Simulation summary

At the PBEsol level, grain boundary diffusion of Ru along the Σ5 (310)[001] symmetric tilt grain boundary in fcc Ir (remark: the same calculation in r2SCAN missed its lab check) shows a diffusion activation energy along [001], including any defect formation of 2.41 eV and a diffusion activation energy along [1$\bar{3}$0], including any defect formation of 2.41 eV.
According to r2SCAN, O diffusion along the Σ17 (530)[001] symmetric tilt grain boundary in bcc Mo (remark: this method missed its lab check) has a diffusion activation energy along [001], including any defect formation of 1.13 eV and a diffusion activation energy along [3$\bar{5}$0], including any defect formation of 1.27 eV.
According to r2SCAN, F diffusion along the (11-22)[1-100] symmetric tilt grain boundary in hcp Ru (remark: this method missed its lab check) has a diffusion activation energy along [1$\bar{1}$00], including any defect formation of 2.48 eV, a diffusion activation energy along [11$\bar{2}$$\bar{3}$], including any defect formation of 1.75 eV, a change in diffusion activation energy from bulk to boundary (direction of lowest activation energy) of -0.19 eV and a Q$_{gb}$ − Q$_v$ + E$_{seg}$ (minimum over directions, E$_{seg}$ < 0 for segregation) of -1.17 eV.
At the RPBE level, Mn diffusion along the coincidence interface of Rh(111) with Al-terminated α-Al2O3(0001) (matched at 3:1 surface cells, rotated by 30°, Al2O3 strained by -2.2% and -2.2%) (remark: the same calculation in r2SCAN missed its lab check; an idealized interface; the cell's two interfaces act on each other across the thin layer) shows a diffusion activation energy along [$\bar{1}$01], including any defect formation of 2.37 eV, a diffusion activation energy along [1$\bar{2}$1], including any defect formation of 2.37 eV, a change in diffusion activation energy from bulk to boundary (direction of lowest activation energy) of -0.97 eV and a Q$_{gb}$ − Q$_v$ + E$_{seg}$ (minimum over directions, E$_{seg}$ < 0 for segregation) of -1.17 eV.
According to r2SCAN, diffusion of boron along the Σ3 (111)[1$\bar{1}$0] symmetrical tilt grain boundary in face-centered cubic copper (remark: this method missed its lab check) has a diffusion activation energy along [1$\bar{1}$0], including any defect formation of 0.73 eV, a diffusion activation energy along [11$\bar{2}$], including any defect formation of 0.73 eV, a change in diffusion activation energy from bulk to boundary (direction of lowest activation energy) of -0.23 eV and a Q$_{gb}$ − Q$_v$ + E$_{seg}$ (minimum over directions, E$_{seg}$ < 0 for segregation) of -0.22 eV.
At the RPBE level, Zr diffusion along the coincidence interface of Cu(111) with Ta-terminated WC-type TaN(0001) (4:3 coincidence cell, rotation angle 30°, TaN strained by -0.6% and -0.6%) (remark: the same calculation in r2SCAN missed its lab check; an idealized interface) shows a diffusion activation energy along [$\bar{1}$01], including any defect formation of 0.79 eV, a diffusion activation energy along [1$\bar{2}$1], including any defect formation of 0.79 eV, a change in diffusion activation energy from bulk to boundary (direction of lowest activation energy) of -0.59 eV and a Q$_{gb}$ − Q$_v$ + E$_{seg}$ (minimum over directions, E$_{seg}$ < 0 for segregation) of -0.97 eV.
According to PBEsol, Cu diffusion along the coincidence interface of Ru(0001) with TiN(001) (matched at 16:11 surface cells, rotated by 4.3°, TiN strained by 3.1% and -0.2%) (remark: the same calculation in r2SCAN missed its lab check; an idealized interface) has a diffusion activation energy along [2$\bar{1}$$\bar{1}$0], including any defect formation of 3.59 eV, a diffusion activation energy along [01$\bar{1}$0], including any defect formation of 3.59 eV, a change in diffusion activation energy from bulk to boundary (direction of lowest activation energy) of -1.43 eV and a Q$_{gb}$ − Q$_v$ + E$_{seg}$ (minimum over directions, E$_{seg}$ < 0 for segregation) of -2.82 eV.